Calculated properties

AlGa2N2As in P3m1, Cd substitutional on Al (3-fold site), 1 in 6
functional: vdW-DF2
DOS near EF (about ±0.4 eV): 0.082 states/eV per atom

ordered TaAs1.5P0.5 in C2/m
functional: PBEsol
DOS near EF (about ±0.4 eV): 0.140 states/eV per atom

Al12MoW2Ti in Pmm2, neutral O interstitial defect, 32-atom cell
functional: PBEsol
DOS near EF (about ±0.4 eV): 0.350 states/eV per atom

InRu3Sc4 in P4/mmm, neutral In monovacancy, 32-atom cell
functional: vdW-DF3-opt1
DOS near EF (about ±0.4 eV): 0.578 states/eV per atom

W4V9 in R-3m, neutral W monovacancy (16-fold site), 52-atom cell
functional: HISS
DOS near EF (about ±0.4 eV): 0.499 states/eV per atom

GeSi6C in R3m
functional: LDA
DOS near EF (about ±0.4 eV): 0.071 states/eV per atom

SrZr2Pt2 in I4/mmm, neutral Zr interstitial, 25-atom cell
functional: r2SCAN
remark: doubtful: the average over energy may be far from the value at the Fermi level itself, and can even change the other way
DOS near EF (about ±0.4 eV): 0.602 states/eV per atom

Al4NiLaGe2 in R-3m, neutral La monovacancy, 32-atom cell
functional: HSE06
DOS near EF (about ±0.4 eV): 0.273 states/eV per atom

Al12Ni in Im-3, neutral Ni monovacancy, 52-atom cell
functional: HISS
DOS near EF (about ±0.4 eV): 0.325 states/eV per atom

WMo2Al in Fm-3m
functional: PBEsol
DOS near EF (about ±0.4 eV): 0.838 states/eV per atom

Y4AsSe3 in Pm-3m, neutral As monovacancy, 32-atom cell
functional: HSE06
DOS near EF (about ±0.4 eV): 0.438 states/eV per atom

In3Ru2Sc3 in P31m, neutral In-on-Sc antisite defect, 24-atom cell
functional: optPBE-vdW
DOS near EF (about ±0.4 eV): 0.693 states/eV per atom

BaMgAg in P4/nmm, neutral Ag vacancy, 24-atom cell
functional: LDA
DOS near EF (about ±0.4 eV): 0.718 states/eV per atom

Mo5WTa in I4mm, neutral Mo-on-Ta antisite defect, 35-atom cell
functional: r²SCAN+SOC
DOS near EF (about ±0.4 eV): 0.473 states/eV per atom

AlCu2Pt in P4/mmm, neutral Al monovacancy, 32-atom cell
functional: r2SCAN
DOS near EF (about ±0.4 eV): 0.304 states/eV per atom

In5AlN3As3 in Cm
functional: HISS
DOS near EF (about ±0.4 eV): 0.031 states/eV per atom

Zn2Sc in P63/mmc
functional: LDA
DOS near EF (about ±0.4 eV): 0.875 states/eV per atom

CuZn2Al in I4/mmm, neutral Zn vacancy, 36-atom cell
functional: HSE06
DOS near EF (about ±0.4 eV): 0.284 states/eV per atom

ZnAu3Y4 in P4/mmm, neutral Au-on-Zn antisite defect, 32-atom cell
functional: HSE06
DOS near EF (about ±0.4 eV): 0.478 states/eV per atom

gamma-titanium monoaluminide, Ba substitutional on Ti, 1 in 16
functional: PBEsol
DOS near EF (about ±0.4 eV): 0.909 states/eV per atom

LaCu4P3 in P4/mmm
functional: r2SCAN
DOS near EF (about ±0.4 eV): 0.345 states/eV per atom

Sn3Pd12Ca in P4/mmm, Au substitutional on Pd (site 2 of 5), 8.33% Au
functional: r2SCAN
DOS near EF (about ±0.4 eV): 0.325 states/eV per atom

Ni5PdTe4Se4 in Imm2
functional: mBEEF
DOS near EF (about ±0.4 eV): 0.574 states/eV per atom

PdZr2Si2 in Immm, neutral Pd-on-Si antisite defect, 35-atom cell
functional: LDA
DOS near EF (about ±0.4 eV): 0.620 states/eV per atom